DFT results

PBEsol+SOC predicts that Co2RuAl2 (C2/m) has a density of states within about 0.4 eV of the Fermi level of 0.879 states/eV per atom, a largest spin moment on one atom of 1.299 μB and a largest orbital moment on one atom, in size of 0.054 μB.
HSE06 gives Cu2Ir3CoBa2 (#6) a density of states within about 0.4 eV of the Fermi level of 0.271 states/eV per atom, a spin polarisation near the Fermi level of -21.15 %, a largest spin moment on one atom of 2.251 μB and an energy of mixing from BaIr2Cu and BaCo2Cu in the R3m structure of -84.59 meV/atom.